Simulation summary

compound & symmetry & system & theory & result \\
\hline
Ru2Ni3CuAl6 & P4mm & - & r²SCAN+rVV10 & density of states within about 0.4 eV of the Fermi level 0.394 states/eV per atom \\
Rh3Sn4 & R-3m & - & OFR2 & density of states within about 0.4 eV of the Fermi level 0.463 states/eV per atom \\
Sn7Ge4Si3 & Cm & - & r²SCAN & density of states within about 0.4 eV of the Fermi level 0.090 states/eV per atom \\
Fe3PtPd3Ni5 & Pm & neutral Ni-on-Pd antisite (next to 4 Fe, 3 Ni, 3 Pd and 2 Pt), 24-atom cell & HSE & density of states within about 0.4 eV of the Fermi level 0.265 states/eV per atom; spin polarisation near the Fermi level -32.20 %; net spin moment of the cell 33.09 μB; largest spin moment on one atom 3.636 μB \\